Computed values

Compound  Space group  Case  Method  Remark  Result  measured
NiCdO4 (nickel cadmium oxide)  Amm2, no. 38  at 15 GPa  PBE+D3(BJ)  doubtful  lattice parameter c 11.02 Å  -
SnPt2S2Te3Se  -  sheet, -1.2% uniaxial strain along a shortest lattice vector  PBE0@PBE  doubtful  E_vac − E_CBM 3.76 eV  -
tin arsenide  Fm-3m, no. 225  on the lattice of SnSb  PBE  -  near-Fermi-level density of states (DOS, window half-width ≈ 0.2 eV) 0.479 states/eV per atom; mean Fermi speed 11.17 10⁵ m/s  -
ZB gallium arsenide  -  -2% biaxial strain in the (001) plane  MACE-MPA-0 (machine-learned potential)  -  min. optical phonon freq. at Γ (imag. as negative) 251.4 cm-1  -
PdCuP (palladium copper phosphide)  P-62m, no. 189  -  PBEsol  -  calculated electronic band gap 0.00 eV  -
cubic BaTiO3  Pm-3m  +2.4% biaxial strain in the (110) plane  r2SCAN  -  calculated electronic band gap 1.87 eV  unstrained BaTiO3 (Pm-3m): band gap = 3.41 eV (thermal gap from high-temperature equilibrium conductivity (above 600 C), conductivity minimum vs PO2)
ordered SnS0.5Se0.5  -  sheet  PBEsol  -  E_vac − E_CBM 3.37 eV  -
CdZnSi2O6  R3, no. 146  +4.5% biaxial strain in the (0001) plane, other dimensions held  PBE+D3(BJ)  doubtful  orientationally averaged effective hole mass (harmonic average) 2.180 m_0  -